Computed values

Si (elemental silicon), N_Si–Bi_Si complex, charge state 0, C_3v symmetry by PBEsol at r²SCAN's lattice → average N–Si bond length (3 bonds of the defect N, 64-site supercell, single k-point) 1.847 Å